Sr₄Bi₂O in I4mm
functional: r2SCAN meta-GGA
heat of formation: -1.7 eV atom⁻¹

BaSrHfS₄ in Cmmm
functional: rev-vdW-DF2
volume per atom: 27 Å³/atom

PbSn₂ZnSe₄ in Pmm2, at the lattice parameters of PbSn₂ZnS₄
functional: MS0
DOS within ~0.2 eV of E_F: 0.076 states/eV per atom

K₂ScTlI₆ in R3
functional: optB86b-vdW
computed band-gap energy: 2.2 eV

Zr₃Mn₂Pd in P4/mmm
functional: DFT (PBEsol)
volume per atom: 16 Å³/atom

Cs₂BaPb₂Te₄ in C2/m, under +2.4% shear between [001] and [010]
functional: revTPSS
computed minimum direct band gap: 1.010 eV

HfAg₈ in I4/mmm
functional: r2SCAN meta-GGA
bulk elastic modulus: 107 GPa

NiAgAl₂ in Fm3̄m
functional: r2SCAN meta-GGA
heat of formation: -0.3 eV atom⁻¹

Hg₂Zn₃Se₄Te in R3m
functional: SevenNet-l3i5 (machine-learned potential)
G_Hill: 16.74 GPa
Hill-averaged Young's modulus: 44.99 GPa
single-crystal elastic constant C11: 72.91 GPa
single-crystal elastic constant C12: 35.90 GPa
single-crystal elastic constant C13: 32.23 GPa
single-crystal elastic constant C33: 86.85 GPa

CuAgP₂O₄ in P1
functional: MACE-MPA-0 (machine-learned potential)
remark: without LO-TO splitting
ω_max(Γ): 1004 1/cm

Mg₄RhAu in Cmmm
functional: HSE12s
computed band-gap energy: 0.0 eV

ZrSnSe4 in Imm2
functional: HSE06 hybrid DFT
computed band-gap energy: 0.9 eV

AgNiF₄ in P2₁/c, ↑↑ spin arrangement
functional: DFT (PBEsol)
volume per atom: 12 Å³/atom

Hf₅TeS₃ in Cm
functional: DFT-LDA
remark: doubtful: it includes the strain energy of another functional's geometry
heat of formation: -1.2 eV atom⁻¹

C₁₄H₁₂N₂O₄ in P1̄, +1.6% equibiaxial strain in (001)
functional: HSE06+BSE
E_B of the lowest-lying direct exciton: 2.713 eV

RuFe2AlC in P4/mmm
functional: r2SCAN meta-GGA
remark: doubtful
volume per atom: 12 Å³/atom

RbCoGaF₆ in P3̄1c
functional: r2SCAN meta-GGA
heat of formation: -2.7 eV atom⁻¹

ZrTiSnS6 in R3, +2% biaxial strain in the (0001) plane
functional: rev-vdW-DF2
strain energy per atom: 7.151 meV atom⁻¹
average in-plane stress (σ_xx + σ_yy)/2 (tensile > 0): 2.684 GPa

Na₃Zn in Fm3̄m
functional: rMGGAC
DOS within ~0.2 eV of E_F: 0.442 states/eV per atom
avg. Fermi velocity v_F: 8.097 10⁵ m/s

Ta₅Mn₄Ni in P4/mmm
functional: PET-OMat-S (machine-learned potential)
single-crystal elastic constant C44: 70.64 GPa
Poisson's ratio (Hill): 0.335
polycrystalline longitudinal elastic wave velocity v_l: 4.965 km s⁻¹
polycrystalline shear wave velocity: 2.474 km s⁻¹
Debye temperature from elastic constants: 339.8 K

Zr5Al3 in I4/mcm, -0.75% uniaxial strain along [001]
functional: BEEF-vdW
remark: doubtful: the average over energy may be far from the value at the Fermi level itself, and can even change the other way
DOS within ~0.4 eV of E_F: 1.113 states/eV per atom

Bi₄Te₄SeS in P2/m, -2.25% [010] uniaxial strain
functional: rev-vdW-DF2
volume per atom: 32 Å³/atom

C₈H₈N₁₈O₈ in P1̄
functional: PBE0
computed band-gap energy: 3.7 eV

Mn2FeSn3 in Cmmm
functional: DFT-LDA
min. optical phonon freq. at Γ (imag. as negative): 103.4 1/cm

C4H7BrINS2 in Cc, -4.5% uniaxial strain along [100]
functional: HSE06+D3
first-shell S bond distance (max.): 1.809 Å

MgZnV₂O₆ in Amm2, ↑↑ spin arrangement
functional: HSE06 hybrid DFT
magnetic moment: 0.2 μB per atom

Hf₂MoSiC₄ in P3m1, P3m1 site ordering, fraction of unlike pairs = 10%
functional: PET-MAD-S 1.6 (machine-learned potential)
energy measured from that of the P3m1 ordering with an unlike-pair fraction of 40%: 9.400 meV atom⁻¹

manganese monoantimonide in Cmcm
functional: DFT (PBEsol)
computed band-gap energy: 0.0 eV

In₅AlN₄As₂ in P3m1, at the lattice parameters of In₅AlN₄P₂
functional: OFR2
DOS within ~0.4 eV of E_F: 0.131 states/eV per atom

B2 plutonium selenide
functional: DFT (PBEsol)
computed band-gap energy: 0.0 eV

1T-SiTe2 in P-3m1, -3% uniaxial strain along [11-20]
functional: rVV10
DOS within ~0.2 eV of E_F: 0.511 states/eV per atom
avg. Fermi velocity v_F: 5.172 10⁵ m/s
strain energy per atom: 3.970 meV atom⁻¹
uniaxial tensile stress (negative in compression): -1.514 GPa

CsSrBiBr₆ in P3̄1c
functional: TM
computed minimum direct band gap: 3.942 eV